According to r2SCAN, Cs₂TlAlF₆ (Fm-3m, cubic) has a shear modulus of 17.5 GPa, a Young's modulus of 46.2 GPa, a lateral contraction ratio ν of 0.32, a volumetric mass density of 5.49 g/cm3, a bulk modulus under hydrostatic loading of 43.2 GPa and a universal anisotropy index A^U of 0.37.